{"compound": "single In atom adsorbed on Ir(111)", "method": "r²SCAN+rVV10", "adatom–Ir bond length (shortest) at the lowest-barrier diffusion transition state [Å]": 2.73, "adatom height at the transition state of the easiest hop, relative to the clean surface's outermost atom [Å]": 2.37, "Bader charge at the saddle point for the most favorable hop [e]": 0.56, "abs(μ_spin) on the adatom (Hirshfeld, easiest-hop saddle) [μ_B]": 0.00}
{"compound": "zinc-blende SiGe", "space_group": "F-43m", "system": "Ga on Si's site next to Ga on Si's site, an ordered alloy, charge -1, spin 1/2, about C2v symmetry, nucleus: Si with 4 Ge at 2.39 to 2.41 Å, 6.1 Å from the atom with the most spin, mean of 4 alike", "method": "HSE", "remark": "the cell is far too small for this state", "site spin magnetisation (Voronoi-cell integration) [electrons]": 0.009, "p-orbital spin population in the atom's PAW sphere [electrons]": 0.005}